Simulation summary

Pb3STe2 (Immm), ε_biax = +3% in the (010) plane by mTASK => theoretical smallest direct gap 1.568 eV
AuSbTe (C2/c) by DFT-PBEsol (remark: doubtful: it relaxed to a cell whose proportions differ from the given one's by over 8%) => mean atomic volume 25.8 Å³/atom
intermetallic CaLaAuGa (F-43m) by PET-OMAD-S (machine-learned potential) => longitudinal acoustic velocity (polycrystalline average) 3.402 km/s, polycrystalline transverse sound velocity 1.675 km/s, ΘD (elastic) 192.7 K
kesterite Ag2ZnSiS4 by DFT-HSE06 => theoretical energy gap 2.82 eV [expt.: Ag2ZnSiS4 (monoclinic, Pc): band gap 3.28 eV (direct)]
zirconium titanium oxide Zr3TiO8 (P-43m), ε_biax = +2.4% in the (001) plane by rigid-ion Morse (force field) => E(ε) − E(0) 21.13 meV atom⁻¹, average in-plane stress (σxx + σyy)/2 (tensile > 0) 12.06 GPa
technetium palladium oxide TcPdO4 (P21/c) by SevenNet-l3i5 (machine-learned potential) => compression modulus 211 GPa
TiMoCo6 (P-6m2), at 8 GPa by EAM (force field) => mean atomic volume 11.8 Å³/atom
orthorhombic ytterbium ferrite (Pnma) by DFT-PBEsol (remark: doubtful) => DOS within ~0.4 eV of EF 2.136 states/eV per atom
vanadium tungsten selenide VW3Se8 (Pmm2) by optPBE-vdW => DOS within ~0.4 eV of EF 0.355 states/eV per atom
In2ScB2N5 (Cm) by PET-MAD-S 1.6 (machine-learned potential) => lowest optical phonon frequency at Γ (imaginary shown as negative) -262.2 1/cm
TiTaNiAl5 (P2) by HSE03 => DOS within ~0.2 eV of EF 0.490 states/eV per atom
cesium silver gold selenide CsAgAu2Se2 (C2/m), ε_biax = -0.8% in the (001) plane by DFT-PBEsol (remark: doubtful) => electron effective mass m* 0.41 m_e
intermetallic Co4Al3 (I4/mmm) by DFT-PBEsol (remark: doubtful) => magnetic moment per atom 0.67 μ_B/atom
intermetallic LaYRh2In4 (C2/m), P = 4.5 GPa by PET-OMat-S (machine-learned potential) => mean atomic volume 21.8 Å³/atom
CaGd2NiO5 (Immm) by PBEsol+DMFT => largest lasting magnetic moment of any d shell in the paramagnetic regime 1.818 μ_B, maximum instantaneous local moment of a d shell 1.876 μ_B
akermanite dicalcium magnesium disilicate by DFT-PBEsol => median of the energy distribution of optical transitions 10.62 eV